Simulation summary

| Crystal | Symmetry | System | Theory | Result |
|---|---|---|---|---|
| NiCu2 | No. 164 | +0.75% uniaxial strain along [11-20] | OFR2 | density of states within about 0.2 eV of the Fermi level 0.589 states/eV per atom; mean Fermi velocity 4.799 10⁵ m/s; energy relative to the unstrained cell 0.406 meV/atom; uniaxial stress, positive in tension 1.608 GPa |
| Au3BiTe4 | No. 12 | - | r2SCAN+SOC | density of states within about 0.2 eV of the Fermi level 0.333 states/eV per atom |
| alpha-Ti | P63/mmc | - | DFT (LDA) | density of states within about 0.2 eV of the Fermi level 1.135 states/eV per atom; mean Fermi velocity 2.700 10⁵ m/s |
| CaCd3Zn | I4mm | - | DFT-HSE06 | density of states within about 0.2 eV of the Fermi level 0.413 states/eV per atom |
| CrB-type YCo | Cmcm | - | optB88-vdW+SOC | density of states within about 0.2 eV of the Fermi level 1.081 states/eV per atom |
| LaAg4Al2 | No. 139 | - | DFT-PBEsol | density of states within about 0.2 eV of the Fermi level 0.413 states/eV per atom; shear modulus (Hill average) 34.66 GPa; Young's modulus (Hill average) 93.07 GPa; elastic constant C11 158.2 GPa; elastic constant C12 83.54 GPa; elastic constant C13 53.06 GPa |
| VTiCN | No. 109 | - | DFT-HSE06 | density of states within about 0.2 eV of the Fermi level 0.341 states/eV per atom |
| YNiIn | No. 189 | - | OFR2 | density of states within about 0.2 eV of the Fermi level 0.790 states/eV per atom |
| Ti3Sb | Cmcm | - | MS-PBEl | density of states within about 0.2 eV of the Fermi level 1.071 states/eV per atom |
| SiW | P4/nmm | - | DFT-PBEsol | density of states within about 0.2 eV of the Fermi level 0.229 states/eV per atom; mean Fermi velocity 4.890 10⁵ m/s; Drude plasma energy (mean over directions) 3.356 eV; Drude plasma energy (in the basal plane) 3.342 eV; Drude plasma energy (along c) 3.385 eV; resistivity times mean free path, ρλ (mean over directions) 25.81 10⁻¹⁶ Ω m² |
| Y2CuAl3 | No. 156 | - | SG4 | density of states within about 0.2 eV of the Fermi level 0.491 states/eV per atom |
| ScTiMn4 | No. 216 | - | DFT-PBEsol | density of states within about 0.2 eV of the Fermi level 1.259 states/eV per atom; spin polarisation near the Fermi level 32.25 %; shear modulus (Hill average) 43.16 GPa; Young's modulus (Hill average) 121.0 GPa; elastic constant C11 252.5 GPa; elastic constant C12 180.1 GPa |
| Nb2B | No. 160 | - | r2SCAN+SOC | density of states within about 0.2 eV of the Fermi level 0.669 states/eV per atom |
| Ta3W | Cmcm | on the lattice of V3W | DFT-r2SCAN | density of states within about 0.2 eV of the Fermi level 0.763 states/eV per atom |
| Pd5AuAg2 | P2/m | - | optB86b-vdW | density of states within about 0.2 eV of the Fermi level 1.112 states/eV per atom |
| MgYAu2Cd2 | No. 164 | +1.5% biaxial strain in the (0001) plane, other dimensions held | DFT-PBEsol | density of states within about 0.2 eV of the Fermi level 0.499 states/eV per atom; energy relative to the unstrained cell 6.952 meV/atom; mean in-plane stress, positive in tension 3.424 GPa |
| Ta2Ru3 | I4/mmm | - | WC | density of states within about 0.2 eV of the Fermi level 0.698 states/eV per atom |
| YScPtPd | No. 216 | - | optB86b-vdW | density of states within about 0.2 eV of the Fermi level 0.634 states/eV per atom; mean Fermi velocity 5.812 10⁵ m/s |
| Sc2SbBi | No. 194 | at 1 GPa | r2SCAN+SOC | density of states within about 0.2 eV of the Fermi level 0.207 states/eV per atom |
| Y2NiAuC | No. 123 | - | optB86b-vdW | density of states within about 0.2 eV of the Fermi level 0.653 states/eV per atom |
| Ti4GePN2 | No. 187 | on the lattice of V4GePN2 | DFT-HSE06 | density of states within about 0.2 eV of the Fermi level 0.333 states/eV per atom |
| Hf2ZrLiN | No. 123 | - | r2SCAN+SOC | density of states within about 0.2 eV of the Fermi level 0.503 states/eV per atom |
| MgZr2Ge | No. 123 | - | MS2 | density of states within about 0.2 eV of the Fermi level 0.832 states/eV per atom; mean Fermi velocity 3.691 10⁵ m/s |
| RhIn6 | No. 123 | - | DFT-PBEsol | density of states within about 0.2 eV of the Fermi level 0.471 states/eV per atom; shear modulus (Hill average) 5.27 GPa; Young's modulus (Hill average) 15.37 GPa; elastic constant C11 78.80 GPa; elastic constant C12 53.15 GPa; elastic constant C13 55.71 GPa |